First-principles data

an isolated pair of neutral H and Xe atoms, lowest electronic state found, relative to the separate atoms by scalar-relativistic Hartree-Fock (remark: not checked against measurements) -> interaction energy (0.05 Å apart) 10036.6 eV, interaction energy (0.07 Å apart) 6264.0 eV, interaction energy (0.1 Å apart) 3636.2 eV, interaction energy (0.125 Å apart) 2520.8 eV, interaction energy (0.15 Å apart) 1848.2 eV, interaction energy (0.2 Å apart) 1111.0 eV
dimerized Ge(100) slab (2×1 reconstruction, one terminal H per dimer atom), band of the antisymmetric C-H stretch of CH3 bonded to N (6 modes per cell) at the reacting site after the step Ge-H* + Hf(NEtMe)4 → Ge-Hf(NEtMe)3* + HNEtMe, cell covering 1.3 square nanometres by r²SCAN+rVV10 (remark: not checked against measurements; this method's intensities are noisy on Si and Ge, and weak ones by twofold or more; the product may have lower forms) -> infrared intensity (per cell, field normal to the surface) 27 km/mol
fluorinated wz-ZnO(101̄0), 11.9 F nm⁻², ligand transfer F* + Al(CH3)3 → CH3* + AlF(CH3)2, which hands CH3 to a top Zn atom (originally bonded to 4 F and 1 O), simulation cell with a 1.34 nm² cross-section parallel to the surface by HSE06-D3(BJ)//r²SCAN+rVV10 (remark: not checked against measurements; the surface is metastable, as it has a lower form) -> adsorption energy before reaction (negative if bound) -1.16 eV, reaction energy (from the separated reactants to the separated products) -0.50 eV, reaction energy (from the separated reactants to the adsorbed products, before desorption) -1.99 eV, desorption energy of the gaseous product 1.48 eV, reaction energy (from the separated reactants to the separated products, in the surface's lowest form found) -0.60 eV
pristine (010) facet of Pnma NiSi (smallest lattice constant b), P atom (in Cl2P; bonded to 2 Cl, and to 2 Si of the surface) of reacted PCl3 (split into Cl2P (on Ni and Si) and Cl (on Si)), at a coverage of 0.89/nm² by r²SCAN+rVV10 (remark: the thin slab distorts; the surface is metastable, as it has a lower form; other products may be lower) -> shortest bond length P-Cl 2.06 Å, longest bond length P-Cl 2.12 Å, shortest bond length P-Si (to the surface) 2.31 Å, longest bond length P-Si (to the surface) 2.34 Å, height above the adsorbate-free surface's top heavy atom 1.5 Å
a-Ga-Zn-O (cation ratio Ga:Zn = 5:1), O atom (bonded to 2 Ga and 1 Zn at 1.85 to 2.04 Å), melt-quench model no. 1, without defects by LAK on r²SCAN geometries (remark: such values missed their lab check; a learned potential made the glass) -> quadrupole coupling C_Q of ¹⁷O 4.70 MHz
monoclinic zirconia, (Oᵢ–Oᵢ) defect complex, charge +1, spin 1/2, about C1 symmetry, nucleus: Zr with 8 O at 2.05 to 2.83 Å, 2.83 Å from the atom with the most spin by HSE -> quadrupole coupling eQVzz/h of ⁹¹Zr -36.0 MHz, field-gradient asymmetry η 0.59, net spin on the atom (in its Voronoi cell) -0.003 electrons, net p spin on the atom (in its PAW sphere) 0.001 electrons, net d spin on the atom (in its PAW sphere) -0.004 electrons
Σ33 [11̄0](225) symmetrical tilt grain boundary in face-centered cubic aluminum by GGA-PBEsol (remark: not checked against measurements; a lower structure may exist; the work of separation may be too high; may not be converged; the cut leaves faces that lie above the crystal's plain ones; may depend on the cell's size) -> work of separation 1.98 J/m²
the gas-phase reaction MgCpH → MgCp + H by a collision-limit estimate on CCSD(T)//PBE0-D3(BJ) (remark: not checked against measurements) -> log10 of an upper bound on the high-pressure rate constant in s⁻¹ (200 °C) -16.5, log10 of an upper bound on the high-pressure rate constant in s⁻¹ (300 °C) -10.8, log10 of an upper bound on the high-pressure rate constant in s⁻¹ (400 °C) -6.8